Computed values

Within r2SCAN, monazite-type strontium selenate is found to have a mean atoms-in-molecules (AIM) charge on Sr of 1.72 e, a mean atoms-in-molecules (AIM) charge on Se of 2.98 e and a mean atoms-in-molecules (AIM) charge on O of -1.17 e.
C₁₃H₈Br₂INO [#2] was studied in r2SCAN+rVV10, where its mean atoms-in-molecules (AIM) charge on C equals 0.11 e, its mean atoms-in-molecules (AIM) charge on H equals 0.15 e, its mean atoms-in-molecules (AIM) charge on O equals -1.21 e, its mean atoms-in-molecules (AIM) charge on N equals -1.34 e, its mean atoms-in-molecules (AIM) charge on I equals 0.13 e and its mean atoms-in-molecules (AIM) charge on Br equals -0.08 e.
Na2AuAsI6 [R3] was studied in r2SCAN+rVV10, where its mean atoms-in-molecules (AIM) charge on Na equals 0.86 e, its mean atoms-in-molecules (AIM) charge on Au equals 0.02 e, its mean atoms-in-molecules (AIM) charge on As equals 0.65 e and its mean atoms-in-molecules (AIM) charge on I equals -0.40 e.
the molybdenum selenide Mo₁₅Se₁₉ [#176] was studied in r2SCAN, where its mean atoms-in-molecules (AIM) charge on Mo equals 0.84 e and its mean atoms-in-molecules (AIM) charge on Se equals -0.66 e.
Within r2SCAN+rVV10, Cd(H₂PO₃)₂·H₂O [#2] is found to have a mean atoms-in-molecules (AIM) charge on Cd of 1.47 e, a mean atoms-in-molecules (AIM) charge on H of 0.25 e, a mean atoms-in-molecules (AIM) charge on P of 3.66 e and a mean atoms-in-molecules (AIM) charge on O of -1.47 e.
BeSnAsP [#9] was studied in r2SCAN, where its mean atoms-in-molecules (AIM) charge on Be equals 1.59 e, its mean atoms-in-molecules (AIM) charge on Sn equals 0.91 e, its mean atoms-in-molecules (AIM) charge on As equals -1.15 e and its mean atoms-in-molecules (AIM) charge on P equals -1.34 e.
Within r2SCAN, intermetallic La₈Zn₂Ga [#12] is found to have a mean atoms-in-molecules (AIM) charge on La of 0.63 e, a mean atoms-in-molecules (AIM) charge on Zn of -1.63 e and a mean atoms-in-molecules (AIM) charge on Ga of -1.81 e.
intermetallic AgIn₅Ga₄ [#123] was studied in r2SCAN, where its mean atoms-in-molecules (AIM) charge on Ag equals -0.25 e, its mean atoms-in-molecules (AIM) charge on In equals 0.13 e and its mean atoms-in-molecules (AIM) charge on Ga equals -0.10 e.
Cu₂HfTe₂Se [#12] was studied in r2SCAN, where its mean atoms-in-molecules (AIM) charge on Cu equals 0.18 e, its mean atoms-in-molecules (AIM) charge on Hf equals 1.85 e, its mean atoms-in-molecules (AIM) charge on Te equals -0.60 e and its mean atoms-in-molecules (AIM) charge on Se equals -1.01 e.
Within r2SCAN, tau-Hf₃Ni₂₀B₆ is found to have a mean atoms-in-molecules (AIM) charge on Hf of 1.71 e, a mean atoms-in-molecules (AIM) charge on Ni of -0.15 e and a mean atoms-in-molecules (AIM) charge on B of -0.34 e.
intermetallic Sc₅NiRu₄ [#123] was studied in r2SCAN, where its mean atoms-in-molecules (AIM) charge on Sc equals 1.48 e, its mean atoms-in-molecules (AIM) charge on Ni equals -1.26 e and its mean atoms-in-molecules (AIM) charge on Ru equals -1.53 e.
Within r2SCAN, intermetallic YMg₄Co [#51] is found to have a mean atoms-in-molecules (AIM) charge on Y of 1.26 e, a mean atoms-in-molecules (AIM) charge on Mg of 0.80 e and a mean atoms-in-molecules (AIM) charge on Co of -4.32 e.